Computed values

crystal, case, theory, remark, result
bare Cu(111) surface, "reaction C2H2N3* + H2 → triazole + H* at a full inhibitor layer of 1,2,4-triazole (bound by triazole → C2H2N3* + ½ H2; 5.4 per nm²), slab cell with a surface area of 1.48 nm²", RPBE//r2SCAN+rVV10, r2SCAN+rVV10 missed its lab check on layers' densities and losses; a higher saddle may lie on the way; a lower path may exist; an unconfirmed saddle, "saddle-point energy relative to the isolated reactants 1.25 eV; largest on-path barrier, referenced to a local minimum along the path 0.48 eV"
amorphous HfO2 with 6.7 OH/nm², "reaction O-H* + GaCl3 → O-GaCl2* + HCl, slab cell with a surface area of 1.19 nm²", ωB97M-V//r2SCAN+rVV10, r2SCAN+rVV10 missed its lab check on barriers; a lower path may exist; one patch of a glass that a learned potential made; the products lie above the transition state; the saddle covers only an earlier part of the step, saddle-point energy relative to the isolated reactants -1.16 eV
bare W(110), "reaction Si2Cl6 → Si(SiCl3)Cl2* + Cl* at a full inhibitor layer of butanethiol (bound by BuSH → C4H9S* + ½ H2; 6.1 per nm²), less one molecule per cell,, 1.48 nm² cell", optB88-vdW//r2SCAN+rVV10, "not checked against measurements; from a constrained structure, not a true saddle; the reference layer relaxed to a lower form; the top may be a constrained point on the way into the layer", "saddle-point energy relative to the isolated reactants 0.56 eV; activation barrier relative to the adsorbed state 1.30 eV; shift of the transition-state energy by the inhibitor, inhibited less uninhibited surface, each at its best site 1.13 eV"
pristine (100) surface of TiN, "reaction CCTBA → Co2(CO)5(C6H10)* + CO* (CCTBA = dicobalt hexacarbonyl tert-butylacetylene) at a full inhibitor layer of butanethiol (bound by BuSH → C4H9S* + ½ H2; 5.6 per nm²), less one molecule per cell,, slab cell with a surface area of 1.78 nm²", optB88-vdW//r2SCAN+rVV10, "not checked against measurements; from a constrained structure, not a true saddle; the reference layer relaxed to a lower form", "saddle-point energy relative to the isolated reactants 4.10 eV; shift of the transition-state energy by the inhibitor, inhibited less uninhibited surface, each at its best site 5.86 eV"